HSE06 gives Ti replacing Pt in a sheet of PtTe₂ (1/12 substitution) an a of 3.945 Å, a separation of the outermost nuclei along the surface normal of 3.357 Å, a ⟨d⟩ from the doped site to its 6 NNs of 2.785 Å and a relative change in area per atom of -1.278 %.
HSE06 gives Cd replacing Sc (site 1 of 4) in monoclinic ordered Sc₂Hf₀.₅Ti₀.₅O₅ in Cm, no. 8 (1/12 substitution) an a of 10.25 Å, a b of 3.909 Å, a c-axis lattice parameter of 10.43 Å, a ⟨d⟩ from the doped site to its 6 NNs of 2.284 Å and an atomic volume change ΔΩ/Ω0 of 1.253 %.